The (010) face of Nb3CN2 [No. 4] (film thickness 15.6 Å) was studied in vdW-DF-cx, where its work function equals 3.01 eV.
Zn substituting for Al (site 2 of 2) in HgAl2S4 [I-4] (1 in 16) was studied in PBEsol+D3(BJ), where its net spin moment of the cell equals 1 μB and its largest spin moment on one atom equals 0.134 μB.
Within BEEF-vdW, a neutral H interstitial in CdHg5STe5 [Cm] (36-atom cell) is found to have a calculated gap between filled and empty levels of 0.000 eV.
Within r2SCAN+rVV10, a neutral F interstitial in Sc2IrO6 [P42/mnm] (36-atom cell) is found to have a density of states within about 0.4 eV of the Fermi level of 0.557 states/eV per atom.